Simulation summary

Formula  Space group  System  Method  Remark  Result
Ge(100)-(2×1), with one H on each dimer atom  -  band of the antisymmetric C-H stretch of CH3 bonded to N (the lower in wavenumber of 2 such; 9 modes per cell) at the reacting site after the step Ge-H* + Hf(NMe2)4 → Ge-Hf(NMe2)3* + HNMe2, 1.3 nm² cell  r2SCAN+rVV10  the product may have lower forms  harmonic wavenumber of the band's lowest mode 2976 cm-1; harmonic wavenumber of the band's highest mode 3012 cm-1
OH-terminated amorphous Ta2O5 (4.7 OH nm⁻²)  -  reaction MoF6 → MoF5* + F* (with one of the surface's O pulled off it and onto the Mo in the product's settled form), 1.27 nm² slab cell, gas phase at 10 Pa  transition-state theory on r2SCAN+rVV10  this method missed its lab check on sticking probabilities; includes a surface proton's move; one patch of a glass that a learned potential made; the slab has a lower form; with estimated vibrations  log10 of the prefactor of the reaction from the adsorbed state in s⁻¹ (250 °C) 13.1; log10 of the rate constant of the reaction from the adsorbed state in s⁻¹ (250 °C) 6.8
regular Al-O bond near the interface of Al2O3 on GaN(0001)  -  1.6 Å into the amorphous Al2O3 from interface 1, the Ga face, (0001), of GaN against Al2O3, total charge 0, reaction: among the atoms of Al-O + H2, a step that breaks Ga-O, O-Al and H-H and forms Ga-H and O-H  RPBE  one path at one site in one model; a more direct path may be much lower; not checked against measurements  energy of the transition state relative to the neutral site alone and H2 in the gas 2.23 eV
gas-phase reaction SiH3(vinyl) → SiH3 + vinyl  -  -  PBE0-D3(BJ)  -  Si-C distance to the leaving ligand in the reactant 1.859 Å; total Wiberg-Mayer bond order to the leaving ligand 0.94; relaxed force constant of the bond that breaks 303 N/m; Bader charge on the leaving ligand in the reactant -0.71 e; electronic dissociation energy to unrelaxed fragments 425 kJ/mol
Si0.5Ge0.5(100)-(2×1):F (one F per dimer atom)  -  etch step (*Si)SiF3 → *SiF + SiF2(g) (SiF2 leaving; once the site has reacted with 2 F2), at the Si that starts bonded to F at 1.56, F at 1.58, F at 1.59 and Si at 2.34 Å, whose 1.59 Å bond breaks, whose 2.34 Å bond breaks, 1.22 nm² cell  rev-vdW-DF2//r2SCAN+rVV10  r2SCAN+rVV10 missed its lab check on desorption; may include the relief of strain in an etched pit; one random arrangement of the alloy  reaction energy (to the separated products) 2.01 eV
substitutional vanadium (V on Mo) in free-standing 1L 2H-MoTe2  -  -  hybrid DFT (HSE06)  such sites, shapes and spins missed their lab check  net spin moment (charge +1) 2 μB; distance from the V atom to its nearest neighbour, Te (charge +1) 2.68 Å; Bader charge of the V atom (charge +1) 1.07 e; net spin moment (charge 0) 1 μB; distance from the V atom to its nearest neighbour, Te (charge 0) 2.66 Å; Bader charge of the V atom (charge 0) 1.07 e
freestanding (100)-oriented tetragonal ZrO2 (P42/nmc) thin film with a thickness of 8 cation layers  -  orientation given for a 3.6 × 3.6 × 5.2 Å bulk cell, excess oxygen bound as peroxide, 3 O per 37 Å² cell on each surface  r2SCAN+rVV10  not checked against measurements; it may have no barrier to the lower form; only metastable  mean bond length of O bound to 3 cations (at the surface) 2.13 Å; mean Bader charge of O bound to 3 cations (at the surface) -1.28 e; mean bond length of peroxide O bound to 2 cations (at the surface) 2.24 Å; mean Bader charge of peroxide O bound to 2 cations (at the surface) -0.66 e; mean bond length of peroxide O bound to 3 cations (at the surface) 2.25 Å; mean Bader charge of peroxide O bound to 3 cations (at the surface) -0.74 e
amorphous indium gallium oxide with an atomic In:Ga ratio of 1:2  -  O atom (bonded to 1 In and 2 Ga; 2.66 Å from the defect) at interstitial H (charge +1; as a hydroxyl; nearest metals Ga at 2.3 Å, In at 2.5 Å, In at 2.5 Å, Ga at 2.7 Å and Ga at 2.9 Å)  DFT (r2SCAN)  not checked against measurements; a learned potential made the glass; without the cell's charged background, about 0.2 eV higher per unit of positive charge; with the core hole its sign may differ  initial-state O 1s binding-energy shift (relative to its element's mean in the defect-free film) -0.04 eV; initial-state O 1s binding-energy shift (relative to the same atom without the defect) -0.02 eV
rutile SnO2  P42/mnm  Ge on Sn's site  DD-RSH-CAM  -  emission width at 300 K (electron capture at charge +1) 0.73 eV
(Ca, Ti)-codoped w-AlN with Ca on 16.7% and Ti on 16.7% of cation sites  -  (0001) film, εxx = εyy = +1%, single SQS cell (Al32Ca8Ti8N48), single ferroelectric domain  DFT-PBEsol  the same calculation in r2SCAN+rVV10 missed its lab check  piezoelectric constant d33,f of a clamped film (along its normal) 9.12 pm/V
the gas-phase dissociative ionization e⁻ + SiF3(NH2) → SiF2(NH2) + F⁺ + 2 e⁻  -  -  r2SCAN-D4//ωB97X-D3(BJ)  not checked against measurements  thermochemical threshold energy at 0 K 24.36 eV
Al(111)/w-Al0.67Sc0.33N(0001)/Al(111) capacitor in short circuit  -  8 cation planes thick, ordered alloy with zigzag chains of the rarer cation, fcc Al strained to fit the film, abrupt single-domain model, with 2/3 N added for each outermost cation at its top interface, polarized away from the top interface, at the interface that the polarization points away from  r2SCAN+rVV10  not checked against measurements; an electrode reconstructed  areal density of contacts from the film's N to the electrode's Al 36.2 per nm²; shortest length of contacts from the film's N to the electrode's Al 1.82 Å; mean length of contacts from the film's N to the electrode's Al 1.88 Å; areal density of contacts from the film's Sc to the electrode's Al 10.9 per nm²; shortest length of contacts from the film's Sc to the electrode's Al 2.89 Å; mean length of contacts from the film's Sc to the electrode's Al 2.90 Å